DFT results

With r²SCAN+rVV10, we obtain for (NH<sub>3</sub>)_Se in free-standing monolayer 2H-WSe<sub>2</sub> (remark: the same atoms are lower as another defect; not checked against measurements) a formation energy when neutral (from N2 gas, H2 gas and solid Se) of 1.72 eV.
Calculations on an O atom (neighbours Zn at 2.00 Å (which has 5 O), Zn at 2.01 Å (4 O), In at 2.03 Å (4 O), Zn at 2.08 Å (4 O)) in indium zinc oxide (amorphous, 1 In per 5 Zn) (no defects, quench #6) with HSE06 ΔSCF on r²SCAN geometries (remark: not checked against measurements; a learned potential made the glass) yield an O 1s chemical shift in binding energy, referenced to the average of all O sites in the defect-free film of 0.10 eV.
Calculations on an adsorbed Ti monomer at a type-B step (triangular microfacet) on Au(111) with transition-state theory on r²SCAN+rVV10 (remark: this method missed its lab check on barriers; a lower site may have been missed; the adatom is metastable, as it's lower once it enters or rearranges the surface; only a scale, as the barrier is under 3 kT) yield a terrace site-to-site jump frequency per path at 400 °C of 2.7e+11 s⁻¹.
With r2SCAN meta-GGA, we obtain for an O atom (bonded to 3 In and 1 Zn; 3.27 Å from the defect) at an O vacancy with one H 3.4 Å away (charge -1; as H on metal; the missing O was bonded to 1 In, 1 Ga and 2 Zn; the metals nearest to the vacant site are In at 1.4 Å, In at 2.1 Å, In at 2.1 Å, Zn at 3.0 Å and Ga at 3.4 Å) in amorphous In-Ga-Zn oxide (In:Ga:Zn = 4:2:3) (remark: such values missed their lab check; a learned potential made the glass; metals trap two of the electrons, and in HSE06 such forms are almost never as stable as charge +1) a ¹⁷O quadrupolar coupling constant C_Q of -2.52 MHz and a quadrupole asymmetry parameter η of 0.29.
Calculations on the etch step *Hf + *OH + HF(g) + NH3(g) → *Hf-F + H2O(g) + NH3(g) (HF turning OH into H2O, with NH3 as the proton's relay) on hydroxylated monoclinic HfO2(001), with 7.6 bridging OH per nm² (1.06 nm² cell) with rev-vdW-DF2//r²SCAN+rVV10 (remark: not checked against measurements; a barrierless path may exist; a better way to the gas may need less; a higher saddle may lie on the way; the saddle covers only a later part of the step) yield an overall energy barrier, desorption included (largest energy rise from any state to any later state) of 2.22 eV.
Calculations on PH<sub>3</sub> on clean IrO<sub>2</sub>(110) (non-dissociative adsorption, θ = 0.83 nm⁻²) with r²SCAN+rVV10 (remark: the thin slab distorts; at best metastable, as a reacted form is lower in r2SCAN+rVV10) yield a sum of the net atomic Bader charges over the adsorbate of 0.45 e and a ΔWF on adsorption of -0.76 eV.
Calculations on decohesion between adjacent (100) planes in cubic BaSnO<sub>3</sub> (space group Pm-3m) (cubic perovskite, d = 2.07 Å between the separated layers, one face terminated by Ba and O, the other by Sn and O) with r2SCAN meta-GGA yield a tensile stress across the cleavage plane when rigidly opened by 1.05 Å of 11.6 GPa, a tensile stress across the cleavage plane when rigidly opened by 1.4 Å of 7.49 GPa, a tensile stress across the cleavage plane when rigidly opened by 1.9 Å of 3.97 GPa, a tensile stress across the cleavage plane when rigidly opened by 2.6 Å of 1.60 GPa and a tensile stress across the cleavage plane when rigidly opened by 3.6 Å of 0.33 GPa.
With HSE06//r²SCAN+rVV10, we obtain for the reaction O(surface) + Br2(g) → 2 Br(surface) + 1/2 O2(g) on initially bare wurtzite ZnO(10-10) with 1.5 O/nm² each replaced by 2 Br (1.34 nm² slab cell) (remark: not checked against measurements; a rebuilt layer, which a real surface needn't reach) a cumulative average reaction energy up to this coverage, starting from zero of -1.15 eV.
Calculations on the reaction Zr-O + NH3 → Zr-NH2 + H-O of one molecule with one Zr-O bond in Zr<sub>2</sub>Al<sub>2</sub>O<sub>7</sub> (amorphous) (single 2.17 Å bond chosen for low E<sub>TS</sub>, 7 O around the attacked Zr, 1 Al and 2 Zr around the leaving O, whose other bonds make 99° and 138° with this one) with r²SCAN+rVV10 (remark: a learned potential made the glass) yield a ΔZPE of the pre-reaction complex (vs. free molecule + bare glass) of 0.17 eV.
Calculations on the etch step (*O)3Si(OH) + HCl(g) → (*O)3SiCl + H2O(g) (HCl replacing OH) on amorphous SiO<sub>2</sub> surface with OSiMe3 and OH coverages of 2.1 and 2.1 nm⁻², respectively (four-coordinate Si site, Si-O = 1.60/1.61/1.62/1.65 Å in the initial state, 1.62 Å bond dissociates, 1.45 nm² periodic cell) with r²SCAN+rVV10 (remark: this method missed its lab check on barriers; one patch of a glass that a learned potential made; one site of one small amorphous model) yield an energy barrier from the adsorbed reactants to the transition state of 1.29 eV, a saddle-point energy relative to the separated-reactant asymptote of 0.97 eV, a reverse barrier from the adsorbed products of 0.60 eV and an overall activation energy (maximum energy rise from any state to any later state, desorption included) of 1.29 eV.
With r2SCAN meta-GGA, we obtain for a complex of an oxygen-site vacancy and beryllium incorporated on the gallium sublattice in β-Ga<sub>2</sub>O<sub>3</sub> (space group C2/m) (charge -1, on the O site with 3 Ga at 1.84 to 1.94 Å and the Ga site with 6 O at 1.94 to 2.07 Å, atom: Be with 3 O at 1.58 to 1.61 Å, part of the defect) (remark: the vacancy's electrons may be shared out unevenly) a ground-state q<sub>Bader</sub>(Be) of 1.73 e.
With RPBE on r²SCAN+rVV10 geometries, we obtain for a shorted capacitor of polar (Pca21) Hf0.5Zr0.5O2 (001) between Mo(110) electrodes (8 cation planes thick, ordered alloy, bcc Mo strained to fit the film, abrupt single-domain model, polarization counted from cubic fluorite, with Ta in place of the metal of the electrode's first plane at its top interface, polarized away from the top interface) (remark: not checked against measurements) an out-of-plane electric field in the film (negative when opposite to the polarization) of 1.1 MV/cm.
Calculations on solid Al2(CH2SiMe3)4(OSiMe3)2 (CH2SiMe3 has SMILES C[Si](C)(C)[CH2-]) (hypothetical molecular crystal, P-1, primitive cell containing 2 f.u., structure prototype: the In analog) with rev-vdW-DF2 yield a mean bond length ⟨d(Al–O)⟩ of 1.875 Å, a mean bond length ⟨d(Al–C)⟩ of 1.974 Å, a shortest intermolecular H···H distance of 2.12 Å, a smallest intermolecular C–H separation of 2.70 Å and a smallest intermolecular Si–H separation of 3.41 Å.
Calculations on a complex of germanium incorporated on the aluminum sublattice and germanium incorporated on the aluminum sublattice in wurtzite AlN (space group P6<sub>3</sub>mc) (charge +1, spin 1/2, about Cs symmetry, nucleus: Al with 4 N at 1.88 to 1.90 Å, 6.23 Å from the atom with the most spin, mean of 2 alike) with DD-PBE0 on HSE06 geometries (remark: this charge is never the stable one) yield a ²⁷Al quadrupolar coupling constant of 1.85 MHz and a Voronoi spin population of the atom of 0.003 electrons.
With r²SCAN on HSE06 geometries, we obtain for a complex of lanthanum incorporated on the zirconium sublattice and gallium incorporated on the hafnium sublattice in ordered Hf<sub>0.5</sub>Zr<sub>0.5</sub>O<sub>2</sub> (space group Pc) (polar orthorhombic phase, Hf and Zr in alternate (001) planes, charge -1, spin 1/2, about C1 symmetry, nucleus: Hf with 7 O at 2.02 to 2.31 Å, 2.12 Å from the atom with the most spin) (remark: this charge is never the stable one) a Voronoi spin population of the atom of -0.003 electrons.
Calculations on the reaction C2H4(g) → C2H4* (addition to dangling bonds; one C atom bonds to each site) at two top atoms that face each other across a trough (bare Ge and bare Ge) on otherwise H-passivated Ge(110) surface (in-plane supercell area 1.36 nm²) with r²SCAN+rVV10 yield a ZPE shift of the forward reaction barrier, from the adsorbed state of -0.03 eV, a zero-point correction to E<sub>TS</sub>, with the separated reactants as the zero of energy of 0.04 eV, a ZPE correction to the adsorption energy of the unreacted adsorbed state of 0.07 eV and a change in zero-point energy from the separated reactants to the product of 0.11 eV.